Calculated properties

Crystal	Symmetry	System	Theory	Remark	Result
MgHfO3	R-3	(10-11) surface, 4.4 Å film	r2SCAN+D3(BJ)	-	calculated direct gap E_g,dir 4.679 eV
MgYSc₂Zn₄	R3̄m	-	r2SCAN+D3(BJ)-ATM+SOC	doubtful: it includes the strain energy of another functional's geometry	E_form -0.3 eV/atom
Rh5Sn	C2/m	(010) surface, 7.8 Å film	PET-OMat-S (machine-learned potential)	-	surface energy σ 1.9 J/m²
In₂S₂Se	-	freestanding sheet	BEEF-vdW	-	CBM depth below vacuum 6.1 eV
Ag2HgSiOTe2Se	Cm	-	BEEF-vdW	doubtful: it includes the strain energy of another functional's geometry	energy of mixing ΔE_mix (reference states: Ag₂HgSiOTe₃ and Ag₂HgSiOSe₃, both in space group Cm) -1.278 meV per atom
Sr₃PbTe₄ (110) surface	P4/mmm	6.6 Å thick layer	HSE06	-	calculated direct gap E_g,dir 2.395 eV
Zn₂Ge₃O₈	-	(100) thin film, around 10 Å in thickness, indices relative to the ordered structure's axes, outermost Zn exchanged for Mg	LDA	-	CBM depth below vacuum 3.0 eV
TiPd₅Cu₂	I4/mmm	-	r2SCAN	-	average DOS within approximately ±0.2 eV of the Fermi level 0.304 states/eV per atom
Zr₃N₂	R3̄c	neutral zirconium monovacancy, 30-atom simulation cell	PBEsol	-	average DOS within approximately ±0.4 eV of the Fermi level 0.533 states/eV per atom
SrNiGa3	I4mm	Si substituting for Ga (6-fold site), 16.7% Si	r2SCAN	-	average DOS within approximately ±0.4 eV of the Fermi level 0.440 states/eV per atom
MgAu₂F₈	C2/m	freestanding sheet, number of layers: 2	HISS+SOC	-	calculated direct gap E_g,dir 5.122 eV
ScNiGa2	Cmcm	-	PBEsol	-	elastic Debye temperature θ_D 426.4 K
Mn₂Au₄Pd₃	C2/m	-	PET-OMat-S (machine-learned potential)	not the ground state	E_form -0.2 eV/atom
K₄InBr₅	I4/m	-	PBEsol	-	electron effective mass 0.49 m_e
In5GaP6	P2	C substituting for P (next to 1 Ga and 3 In), 1 in 12	LDA	-	calculated largest energy gap near the Fermi level 0.572 eV; calculated ε(lowest unoccupied) − ε(highest occupied) 0.000 eV
SrAu₂Zn₂	P4/nmm	-	PET-OMat-S (machine-learned potential)	-	elastic stiffness c44 9.10 GPa; ν_H 0.420; isotropic aggregate V_P 2.864 km/s; polycrystalline shear wave velocity 1.066 km/s; elastic Debye temperature θ_D 128.4 K
YAu₃	Pmmn	-	r2SCAN	-	average DOS within approximately ±0.4 eV of the Fermi level 0.341 states/eV per atom; G_Hill 28.32 GPa; Hill-averaged Young's modulus 78.32 GPa; ν_H 0.383; isotropic aggregate V_P 3.235 km/s; polycrystalline shear wave velocity 1.411 km/s
HfCu₂In (110) surface	Fm3̄m	8.9 Å thick layer	LDA	-	calculated band-gap energy 0.0 eV
delta-Al₃Ni₂	-	-	WC	-	average DOS within approximately ±0.4 eV of the Fermi level 0.287 states/eV per atom
CaInF6	Fm-3m	-	HSE06	doubtful: it includes the strain energy of another functional's geometry	E_form -2.6 eV/atom
CaRhFeAs2	F222	-	PBEsol	-	average DOS within approximately ±0.4 eV of the Fermi level 0.648 states/eV per atom
SrAg2Bi2	P4/nmm	(100) surface, 7.1 Å film	r2SCAN+D4+SOC	-	average DOS within approximately ±0.2 eV of the Fermi level 0.381 states/eV per atom
ordered Mg₀.₅Zn₀.₅O	P3m1	neutral oxygen monovacancy (site 6 of 6), 36-atom simulation cell	r2SCAN	-	mean outward relaxation of the nearest neighbours around the defect -0.129 angstrom; maximum host-atom displacement 0.190 angstrom
Ta₂O₅	Pbam	neutral oxygen monovacancy (site 3 of 3), 28-atom simulation cell	r2SCAN	-	mean outward relaxation of the nearest neighbours around the defect -0.256 angstrom; maximum host-atom displacement 0.461 angstrom